Calculated properties

| compound | symmetry | case | theory | remark | result |
|---|---|---|---|---|---|
| Ga3P2Sb | I-4m2, No. 119 | biaxial ε∥ = +1.6%, (001) plane | r²SCAN | - | strain component in the direction normal to (001) -1.397 % |
| CsRb2InBr3Cl | Pm, No. 6 | biaxial ε∥ = -1.6%, (001) plane | PBEsol | - | average high-frequency dielectric constant 3.117; direction-averaged n(0) 1.766 |
| GeSc2Te4 | R-3m | +1% biaxial strain in the (0001) plane | rVV10 | without LO-TO splitting | highest optical phonon frequency at Γ 226 cm-1 |
| Cs2La2ZnCdS6 | Amm2 | - | ωB97X | - | calculated band gap 8.50 eV |